| Formula | Symmetry | Functional | Remark | Result |
|---|---|---|---|---|
| LaTi$_2$Ir$_3$ | P4/mmm | SevenNet-l3i5 (machine-learned potential) | - | G$_H$ 26.71 GPa; Hill-averaged Young's modulus 76.04 GPa; elastic stiffness constant C$_{11}$ 177.2 GPa; elastic stiffness constant C$_{12}$ 153.8 GPa; elastic stiffness constant C$_{13}$ 145.9 GPa; elastic stiffness constant C$_{33}$ 265.9 GPa |
| Cs2PtS2 | Immm | PET-OMAD-S (machine-learned potential) | - | G$_H$ 17.59 GPa; Hill-averaged Young's modulus 45.30 GPa; ν$_H$ 0.288; polycrystalline longitudinal sound velocity 3.073 km s⁻¹; transverse acoustic velocity v$_T$ in polycrystalline form 1.677 km s⁻¹; Debye temperature Θ$_D$ from the average sound velocity 183.6 K |
| Mg$_3$PCl$_3$ | Pm | PET-OMat-S (machine-learned potential) | - | G$_H$ 7.35 GPa; Hill-averaged Young's modulus 19.46 GPa; ν$_H$ 0.323; polycrystalline longitudinal sound velocity 3.989 km s⁻¹; transverse acoustic velocity v$_T$ in polycrystalline form 2.039 km s⁻¹; Debye temperature Θ$_D$ from the average sound velocity 223.4 K |
| SrCuBr$_4$ | I4/mcm | SevenNet-l3i5 (machine-learned potential) | - | G$_H$ 5.28 GPa; Hill-averaged Young's modulus 14.91 GPa; elastic stiffness constant C$_{11}$ 40.20 GPa; elastic stiffness constant C$_{12}$ 22.04 GPa; elastic stiffness constant C$_{13}$ 20.73 GPa; elastic stiffness constant C$_{33}$ 48.52 GPa |
| B$_2$CSe | I$\bar{4}$2d | PET-OMat-S (machine-learned potential) | - | G$_H$ 170.8 GPa; Hill-averaged Young's modulus 399.5 GPa; elastic stiffness constant C$_{11}$ 413.0 GPa; elastic stiffness constant C$_{12}$ 79.24 GPa; elastic stiffness constant C$_{13}$ 108.9 GPa; elastic stiffness constant C$_{33}$ 392.8 GPa |
| ordered Cs$_{0.5}$Rb$_{1.5}$N$_3$I | P4 | PBEsol | - | G$_H$ 9.26 GPa; Hill-averaged Young's modulus 23.30 GPa; largest normal-mode wavenumber at the simulation cell's Brillouin-zone center 2095 1/cm; Rb$_2$N$_3$I–Cs$_2$N$_3$I mixing energy (P4/mbm endmembers as reference) 2.539 meV/atom; ν$_H$ 0.257; polycrystalline longitudinal sound velocity 2.739 km s⁻¹ |
| In$_5$GaAs$_2$Sb$_4$ | P3m1 | PET-OMat-S (machine-learned potential) | - | G$_H$ 19.08 GPa; Hill-averaged Young's modulus 49.35 GPa; elastic stiffness constant C$_{11}$ 67.68 GPa; elastic stiffness constant C$_{12}$ 29.05 GPa; elastic stiffness constant C$_{13}$ 20.83 GPa; elastic stiffness constant C$_{33}$ 81.01 GPa |
| MgMoRh$_2$ | P4/mmm | PET-OMAD-S (machine-learned potential) | - | G$_H$ 94.33 GPa; Hill-averaged Young's modulus 238.7 GPa; elastic stiffness constant C$_{11}$ 328.6 GPa; elastic stiffness constant C$_{12}$ 78.23 GPa; elastic stiffness constant C$_{13}$ 125.5 GPa; elastic stiffness constant C$_{33}$ 219.6 GPa |
| cristobalite-type PNO | I2$_1$2$_1$2$_1$ | PET-OMAD-S (machine-learned potential) | - | G$_H$ 54.17 GPa; Hill-averaged Young's modulus 117.4 GPa; ν$_H$ 0.083; polycrystalline longitudinal sound velocity 6.688 km s⁻¹; transverse acoustic velocity v$_T$ in polycrystalline form 4.509 km s⁻¹; Debye temperature Θ$_D$ from the average sound velocity 628.6 K |
| Hf$_2$Nb$_2$Ga | I4/mmm | PET-OMat-S (machine-learned potential) | - | G$_H$ 46.05 GPa; Hill-averaged Young's modulus 123.1 GPa; elastic stiffness constant C$_{11}$ 170.1 GPa; elastic stiffness constant C$_{12}$ 104.1 GPa; elastic stiffness constant C$_{13}$ 102.3 GPa; elastic stiffness constant C$_{33}$ 171.1 GPa |
| Ca$_2$TaN$_3$ | C2/c | PET-OMat-S+D3(BJ) (machine-learned potential) | - | G$_H$ 52.89 GPa; Hill-averaged Young's modulus 139.2 GPa; ν$_H$ 0.316; polycrystalline longitudinal sound velocity 5.963 km s⁻¹; transverse acoustic velocity v$_T$ in polycrystalline form 3.095 km s⁻¹; Debye temperature Θ$_D$ from the average sound velocity 416.4 K |
| Mn$_2$InGa$_2$ | Cmmm | PET-OMat-S (machine-learned potential) | not the ground state | G$_H$ 21.70 GPa; Hill-averaged Young's modulus 58.10 GPa; ν$_H$ 0.339; polycrystalline longitudinal sound velocity 3.478 km s⁻¹; transverse acoustic velocity v$_T$ in polycrystalline form 1.717 km s⁻¹; Debye temperature Θ$_D$ from the average sound velocity 225.8 K |
| Rb$_2$AuAgS$_2$ | C2/m | PBEsol | - | G$_H$ 5.60 GPa; Hill-averaged Young's modulus 15.02 GPa; ν$_H$ 0.342; polycrystalline longitudinal sound velocity 2.268 km s⁻¹; transverse acoustic velocity v$_T$ in polycrystalline form 1.113 km s⁻¹ |
| Y$_4$MoAl$_3$ | I4/mmm | PET-OMat-S (machine-learned potential) | - | G$_H$ 31.72 GPa; Hill-averaged Young's modulus 82.20 GPa; elastic stiffness constant C$_{11}$ 123.0 GPa; elastic stiffness constant C$_{12}$ 20.76 GPa; elastic stiffness constant C$_{13}$ 57.41 GPa; elastic stiffness constant C$_{33}$ 86.03 GPa |
| KBC | P6$_3$/mmc | PET-OMAD-S (machine-learned potential) | - | G$_H$ 107.2 GPa; Hill-averaged Young's modulus 243.8 GPa; elastic stiffness constant C$_{11}$ 367.7 GPa; elastic stiffness constant C$_{12}$ 29.63 GPa; elastic stiffness constant C$_{13}$ 13.81 GPa; elastic stiffness constant C$_{33}$ 202.4 GPa |
| ordered Ge$_{0.9}$Si$_{0.1}$ | I$\bar{4}$ | MACE-MPA-0 (machine-learned potential) | - | G$_H$ 43.22 GPa; Hill-averaged Young's modulus 108.8 GPa; elastic stiffness constant C$_{11}$ 124.6 GPa; elastic stiffness constant C$_{12}$ 46.12 GPa; elastic stiffness constant C$_{13}$ 54.82 GPa; elastic stiffness constant C$_{33}$ 114.7 GPa |
| CuNi$_4$AlP | P4/mmm | SevenNet-0 (machine-learned potential) | - | G$_H$ 46.25 GPa; Hill-averaged Young's modulus 127.3 GPa; elastic stiffness constant C$_{11}$ 219.0 GPa; elastic stiffness constant C$_{12}$ 162.6 GPa; elastic stiffness constant C$_{13}$ 141.6 GPa; elastic stiffness constant C$_{33}$ 222.1 GPa |
| Sc$_2$InAl$_3$N$_6$ | P$\bar{3}$m1 | PET-OMAD-S (machine-learned potential) | - | G$_H$ 141.6 GPa; Hill-averaged Young's modulus 348.8 GPa; elastic stiffness constant C$_{11}$ 433.3 GPa; elastic stiffness constant C$_{12}$ 137.2 GPa; elastic stiffness constant C$_{13}$ 83.96 GPa; elastic stiffness constant C$_{33}$ 472.8 GPa |
| Al$_2$BAs$_3$ | I$\bar{4}$m2 | PET-OMAD-S (machine-learned potential) | - | G$_H$ 47.27 GPa; Hill-averaged Young's modulus 118.9 GPa; elastic stiffness constant C$_{11}$ 148.1 GPa; elastic stiffness constant C$_{12}$ 30.42 GPa; elastic stiffness constant C$_{13}$ 59.20 GPa; elastic stiffness constant C$_{33}$ 147.0 GPa |
| TaNbW$_2$BC | P1 | PET-OMat-S (machine-learned potential) | - | G$_H$ 106.3 GPa; Hill-averaged Young's modulus 278.7 GPa; largest normal-mode wavenumber at the simulation cell's Brillouin-zone center 723.4 1/cm; TaNbW$_2$C$_2$–TaNbW$_2$B$_2$ mixing energy (Pm endmembers as reference) -10.49 meV/atom; ν$_H$ 0.311; polycrystalline longitudinal sound velocity 5.355 km s⁻¹ |
| ZnTeO$_4$ | P2/c | PET-OMAD-S (machine-learned potential) | - | G$_H$ 57.00 GPa; Hill-averaged Young's modulus 149.8 GPa; ν$_H$ 0.314; polycrystalline longitudinal sound velocity 5.839 km s⁻¹; transverse acoustic velocity v$_T$ in polycrystalline form 3.039 km s⁻¹; Debye temperature Θ$_D$ from the average sound velocity 448.3 K |
| RuPd$_2$NiGe$_2$ | P$\bar{4}$m2 | PET-OMat-S (machine-learned potential) | - | G$_H$ 37.03 GPa; Hill-averaged Young's modulus 103.0 GPa; elastic stiffness constant C$_{11}$ 178.7 GPa; elastic stiffness constant C$_{12}$ 126.0 GPa; elastic stiffness constant C$_{13}$ 142.5 GPa; elastic stiffness constant C$_{33}$ 270.6 GPa |
| Lu$_2$PtPd | Fm$\bar{3}$m | PET-OMAD-S (machine-learned potential) | - | G$_H$ 37.86 GPa; Hill-averaged Young's modulus 102.6 GPa; elastic stiffness constant C$_{11}$ 162.8 GPa; elastic stiffness constant C$_{12}$ 94.99 GPa; elastic stiffness constant C$_{44}$ 40.74 GPa; ν$_H$ 0.355 |
| MgS | Pmmn | PET-OMAD-S (machine-learned potential) | - | G$_H$ 13.70 GPa; Hill-averaged Young's modulus 36.89 GPa; ν$_H$ 0.346; polycrystalline longitudinal sound velocity 5.500 km s⁻¹; transverse acoustic velocity v$_T$ in polycrystalline form 2.667 km s⁻¹; Debye temperature Θ$_D$ from the average sound velocity 308.1 K |